| Crystal | Case | Functional | Remark | Result |
|---|---|---|---|---|
| decomposition of SiH₃CH₃* to SiH₂CH₃* + H* on Ni/Si-terminated NiSi(111) preloaded with 1.9 (Cp)/nm² | A = 1.54 nm² | RPBE//rev-vdW-DF2 | - | reverse activation barrier from the separately adsorbed products 1.48 eV |
| dissociation of adsorbed HCOOH into adsorbed CHOH and O on CO-precovered Ir(111) (7.8 CO per nm²) | A = 1.03 nm² | r2SCAN+rVV10//rev-vdW-DF2 | the same calculation in rev-vdW-DF2 missed its lab check on clean surfaces' barriers; the layer rearranges into a higher form than its reference, and a lower one may exist; the barrier may be too high, as the path starts above the reactants' lowest state | reverse activation barrier from the separately adsorbed products 0.85 eV |
| elementary step *N₂H₄ → 2 *NH₂ on Ru(10-15) in the presence of 5.9 preadsorbed C₂H₅ species per nm² | A = 1.35 nm² | RPBE//rev-vdW-DF2 | the layer has a lower arrangement that the search missed; the layer rearranges into a higher form than its reference, and a lower one may exist; the search may have missed a lower arrangement of the layer | reverse activation barrier from the separately adsorbed products 2.63 eV; energy of the transition state less that on the clean surface, both relative to the gas 1.83 eV |
| the reaction SiH3Cl* → SiH2Cl* + H* on Si-terminated PtSi(011) (axes b < a < c) precovered with 15.8 Si per nm² | 1.58 nm² cell | RPBE//rev-vdW-DF2 | the surface itself rearranges; the layer rearranges into a lower form than its reference; an adsorbed state may be short-lived; the search may have missed a lower arrangement of the layer | reverse activation barrier from the separately adsorbed products 1.61 eV |
| dissociation of adsorbed SiH₃Cl into adsorbed SiH₃ and Cl on the Si-terminated C54-TiSi₂(111) surface precovered with 1.7 C₆H₆/nm² | A = 1.82 nm² | RPBE//rev-vdW-DF2 | only an estimate, as no saddle converged | reverse activation barrier from the separately adsorbed products 0.45 eV; energy of the transition state relative to the gas-phase reactant 0.45 eV |
| *CH₃CH₂I → *CH₂CH₂I + *H on Mo(110) predosed with iodine to 5.3 atoms nm⁻² | A = 1.12 nm² | RPBE//rev-vdW-DF2 | the layer rearranges into a higher form than its reference, and a lower one may exist; the barrier may be too high, as the path starts above the reactants' lowest state; the saddle is mainly another motion than the bond's breaking; further bonds break past the saddle | reverse activation barrier from the separately adsorbed products 0.23 eV |
| surface SiH₃SiH₂ splitting into SiH₃ and SiH₂, all adsorbed, on Ru/Si-terminated CsCl-type RuSi(110) precovered with 8.2 Si per nm² | A = 0.97 nm² | RPBE//rev-vdW-DF2 | a pose with a barely broken bond is lower; an adsorbed state may be short-lived | reverse activation barrier from the separately adsorbed products 1.43 eV |
| H transfer to the surface (SiH₃Cl* → SiH₂Cl* + H*) on the Si-terminated NbSi₂(10-12) slab with a preadsorbed F layer of 16.3 atoms nm⁻² | A = 1.53 nm² | optB88-vdW//rev-vdW-DF2 | the same calculation in rev-vdW-DF2 missed its lab check on clean surfaces' barriers; the surface itself rearranges; an adsorbed state may be short-lived; the layer rearranges into a higher form than its reference, and a lower one may exist; the layer has a lower arrangement that the search missed; the layer rearranges into a lower form than its reference; may include a further rebuilding of the surface; only an estimate, as no saddle converged | reverse activation barrier from the separately adsorbed products 0.46 eV |
| dissociation of adsorbed CoH(PF₃)₄ into adsorbed Co(PF₃)₄ and H on Co/Si-terminated CoSi(100) with 5.1 preadsorbed P atoms per nm² | A = 1.56 nm² | RPBE//rev-vdW-DF2 | the surface itself rearranges | reverse activation barrier from the separately adsorbed products 0.67 eV |
| the reaction Al(CH3)* → Al* + CH3* on Al-terminated Al3Ti(110) precovered with 5.7 Al(CH3) per nm² | 1.4 nm² cell | rev-vdW-DF2 | this method missed its lab check on clean surfaces' barriers; the layer rearranges into a lower form than its reference; the layer has a lower arrangement that the search missed; the barrier may be too high, as the path starts above the reactants' lowest state; the saddle has no imaginary mode on a rigid slab; the search may have missed a lower arrangement of the layer | reverse activation barrier from the separately adsorbed products 0.69 eV |
| dissociation of adsorbed N₂H₄ into adsorbed NH₂NH and H on CH₂CHCH₂-precovered Rh(211) (2.8 CH₂CHCH₂ per nm²) | A = 1.07 nm² | rev-vdW-DF2 | this method missed its lab check on clean surfaces' barriers; the layer rearranges into a higher form than its reference, and a lower one may exist | reverse activation barrier from the separately adsorbed products 0.93 eV |
| Mo(CH₃NCH₂)(ads) → Mo(ads) + CH₃NCH₂(ads) on Mo₃Si(110), Si termination, Si precoverage 17.7 nm⁻² | A = 1.35 nm² | rev-vdW-DF2 | this method missed its lab check on clean surfaces' barriers; the surface itself rearranges; an adsorbed state may be short-lived; the barrier may be too high, as the path starts above the reactants' lowest state; the search may have missed a lower arrangement of the layer; only an estimate, as no saddle converged | reverse activation barrier from the separately adsorbed products 1.53 eV |
| the reaction SiH3Cl* → SiH2Cl* + H* on Si-terminated CoSi2(111) precovered with 3.6 CO per nm² | 1.12 nm² cell | RPBE//rev-vdW-DF2 | DFT didn't follow the whole path | reverse activation barrier from the separately adsorbed products 1.03 eV; energy of the transition state relative to the gas-phase reactant 1.06 eV |
| SiH₃Cl* → SiH₂Cl* + H* on the Si-terminated NiSi₂(111) surface with 1.7 PF₃/nm² preadsorbed | A = 1.15 nm² | rev-vdW-DF2 | this method missed its lab check on clean surfaces' barriers; an adsorbed state may be short-lived | reverse activation barrier from the separately adsorbed products 1.52 eV |
| HI* → H* + I* elementary step on the (112) facet of tetragonal MoSi₂ (Si termination, 6.5 I/nm² precoverage) | A = 1.24 nm² | RPBE//rev-vdW-DF2 | the surface itself rearranges; the layer rearranges into a lower form than its reference; the layer rearranges into a higher form than its reference, and a lower one may exist; the layer has a lower arrangement that the search missed | reverse activation barrier from the separately adsorbed products 0.75 eV |
| formation of Al(CH₃)₂* and H* from AlH(CH₃)₂* on the Al/Co-terminated CoAl(110) slab with CH₃ preadsorbed at a surface density of 6.6 nm⁻² | A = 0.91 nm² | RPBE//rev-vdW-DF2 | the layer rearranges into a higher form than its reference, and a lower one may exist; an adsorbed state may be short-lived | reverse activation barrier from the separately adsorbed products 0.03 eV |